## Zr2TiN3 (space group P-3m1), (10-10) slab, slab thickness = 5.5 Å
GGA-PBEsol results
work function Φ: 3.59 eV

## TaWS4 (space group Pmma), ultrathin sheet, 1 layer thick
PBE+rVV10L results
work function Φ: 5.83 eV

## HfSTe (space group P3m1), ultrathin sheet, 4 ML
LDA results
remark: doubtful
work function Φ: 5.08 eV

## Mn (space group Fm-3m), (111) slab, slab thickness = 10.1 Å
RPBE results
remark: doubtful
work function Φ: 4.73 eV
lab value: Mn (I-43m): work function 4.14 eV (contact potential)

## Td-TaIrTe4, ultrathin sheet, 2 ML
r2SCAN+D3(BJ) results
work function Φ: 4.51 eV

## ZrGe (space group Fm-3m), (001) slab, slab thickness = 21.6 Å
r²SCAN results
work function Φ: 4.31 eV

## anti-NiAs-type NbN, (11-20) slab, slab thickness = 7.4 Å
GGA-PBE results
work function Φ: 3.61 eV
lab value: NbN (phase not stated): work function 3.92 eV

## rutile WO2 (space group P42/mnm), (001) slab, slab thickness = 6.8 Å
LDA+SOC results
work function Φ: 4.41 eV
lab value: WO2 (P21/c): work function 4.95 eV

## Ge2SiC (space group R3m), (11-20) slab, slab thickness = 8.8 Å
rSCAN results
work function Φ: 4.75 eV

## Li2GaPTe (space group P4/mmm), (110) slab, slab thickness = 10.1 Å
r2SCAN+D3(BJ) results
work function Φ: 4.60 eV

## rocksalt HfC (space group Fm-3m), (001) slab, slab thickness = 20.9 Å
LDA results
work function Φ: 4.46 eV
lab value: HfC (Fm-3m): work function 3.47 eV (298 K)

## Hf3P2 (space group Pnma), (010) slab, slab thickness = 7.1 Å
GGA-PBEsol results
work function Φ: 3.83 eV

## TaWSi4 (space group Cmmm), (010) surface, 15.9 Å film
revPBE results
work function Φ: 4.20 eV

## Al3Ag (space group Pm-3m), (111) surface, 18.8 Å film
GGA-PBE results
work function Φ: 4.11 eV

## CsLaSi4 (space group C2221), (110) slab, slab thickness = 6.7 Å
GGA-PBEsol results
work function Φ: 2.32 eV

## PtCuSn2, (10-10) thin film, slab thickness of about 11 Å
GGA-PBE results
work function Φ: 4.33 eV